crystal  space group  theory  remark  energy of mixing from NiO2 and PtO2 in the P-3m1 structure [meV/atom]
monoclinic PtNiO4  No. 10  r2SCAN+rVV10  -  28.71
trigonal Pt3NiO8  No. 164  DFT-HSE06  doubtful: it includes the strain energy of another functional's geometry  23.34
trigonal PtNi3O8  No. 164  RPA@r2SCAN  -  28.51